DFT results

Al4TaTi(100) (P2/m), film 12.1 angstroms in thickness by GGA-PBE → workfunction 4.11 eV
Ru2TaTi(110) (P4/mmm), film 4.3 angstroms in thickness by GGA-PBEsol → workfunction 4.40 eV
D022 Al3Ti(100) (I4/mmm), film 7.6 angstroms in thickness by RPBE → workfunction 4.27 eV
PdAuSn8 (C222), (010) surface, 11.5 Å film by vdW-DF-cx → workfunction 3.97 eV
CuAuSn, (001) film, about 13 Å thick, with Si for the outermost Sn by GGA-PBE → workfunction 4.76 eV
Ta2WCN2 (Amm2), (010) surface, 4.6 Å film by GGA-PBEsol → workfunction 4.39 eV
SrPtZnGa (R3m), (11-20) surface, 6.5 Å film by r2SCAN+SOC → workfunction 2.86 eV
WTa, (010)-cut slab, slab thickness ca. 9 Å, Miller indices {110} in the underlying cubic lattice, Nb substitution at the outermost Ta positions by rSCAN → workfunction 4.82 eV
VAlSe2S2 (Pm), ultrathin sheet, 1-layer by DFT-LDA (remark: doubtful) → workfunction 5.76 eV
CaBi2 (Cmcm), (001) surface, 11.3 Å film by r2SCAN+rVV10 → workfunction 3.96 eV
NbHf2N3(001) (Cmcm), film 8.9 angstroms in thickness by r2SCAN+rVV10 → workfunction 2.35 eV
AlCuCo(110) (I4mm), film 10.0 angstroms in thickness by DFT-LDA → workfunction 4.97 eV